DFT results

## Ga3AuAs2Se2 (space group P-4m2, tetragonal)
r2SCAN results
calculated density: 6.242 g/cm3
average nearest-neighbor distance: 2.471 Å
cell length a: 4.009 Å
cell length c: 11.81 Å
average distance from the Au site to its 4 nearest neighbors: 2.601 Å